First-principles data

Compound, Space group, Case, Theory, Remark, Result
GeSi2O6, No. 5, "N(O) defect (site 2 of 3), 16.7% N", HSE06@PBE, -, theoretical widest gap near the Fermi level 2.784 eV; theoretical gap between filled and empty levels 2.779 eV; net spin moment of the cell 1 μB; largest spin moment on one atom 0.296 μB
PtNiCuAl2(11-20) slab, No. 156, 4.1 Å film, EAM (force field), -, surface energy 1.44 J/m²
In2SeS, R3m, -, PBE+D3(BJ), -, theoretical band gap 0.48 eV
Rh3Te2, No. 63, -, DFT (PBE), doubtful: it includes the strain energy of another functional's geometry, formation energy -0.06 eV per atom
PaSb2(100) slab, No. 129, 8.6 Å film, DFT (r2SCAN), -, theoretical band gap 0.24 eV
Ga2AlSbAs2(11-20) slab, No. 156, 8.2 Å film, DFT (r2SCAN), -, surface energy 0.63 J/m²
Sn2CuO3, No. 129, "2D sheet, 2 layers", DFT-LDA, -, cleavage energy 0.51 J/m²
normal spinel Zn2SnO4, -, -, DFT (PBE), -, theoretical band gap 0.54 eV
ordered Sr0.5Ca0.5Zn2P2, No. 12, -, HSE06@PBE, -, theoretical smallest direct gap 1.764 eV
Rb2SbCl6, No. 225, "V(Cl)⁰ defect, 36-atom cell", DFT (PBEsol), -, density of states within about 0.4 eV of the Fermi level 0.208 states/eV per atom
GeSb2Te4, R3m, "sheet, 1 layer", vdW-DF-C09, -, theoretical smallest direct gap 0.546 eV
ordered W0.5Mo0.5Te2, No. 59, "2D sheet, 1 layer", rev-vdW-DF2, -, theoretical smallest direct gap 1.081 eV
NbWMo2S8, No. 25, "W(Mo)⁰ defect (site 2 of 2), 24-atom cell", rev-vdW-DF2, -, density of states within about 0.4 eV of the Fermi level 0.236 states/eV per atom
RbLi2H3, No. 164, "Mg(Li) defect, 1 in 8", SCAN, doubtful, net spin moment of the cell 0.211 μB; largest spin moment on one atom 0.012 μB
Cu5PdP2As2, Fmm2, -, DFT (PBE), -, density of states within about 0.4 eV of the Fermi level 0.558 states/eV per atom; energy of mixing from Cu3PAs and Pd3PAs in the Pmm2 structure 22.23 meV/atom
ordered Sr0.5Ca0.5CO3, No. 26, "V(Ca)⁰ defect, 40-atom cell, from the pure elements", MACE-MPA-0 (machine-learned potential), -, formation energy 8.30 eV
Ga2AlP3(100) slab, No. 44, 3.9 Å film, DFT-LDA, -, electron affinity 4.03 eV
TaCuAl10, No. 2, "C(i)⁰ defect, 36-atom cell, from the pure elements", DFT (r2SCAN), doubtful: it includes the strain energy of another functional's geometry, formation energy 0.96 eV
ScZn3(0001) slab, No. 194, 4.3 Å film, DFT (PBE), -, theoretical band gap 0.00 eV
Ga2AsBi, P-4m2, "neutral As vacancy, 32-atom cell, from the pure elements", DFT (PBE), -, formation energy 2.48 eV
TiNiSi2(001) slab, No. 59, 9.7 Å film, DFT (PBEsol), -, work function 3.64 eV
Zr2AlC MAX phase, No. 194, -, DFT-LDA, -, density of states within about 0.4 eV of the Fermi level 0.413 states/eV per atom
AgCuIn6, No. 12, -, SevenNet-l3i5 (machine-learned potential), -, formation energy 0.04 eV per atom
ordered AlP0.5Sb0.5(11-20) slab, No. 160, 4.1 Å film, DFT (r2SCAN), -, mean distance to the nearest neighbour 2.375 Å; distance between the film's outermost nuclei 2.968 Å; shortest distance between two atoms 2.286 Å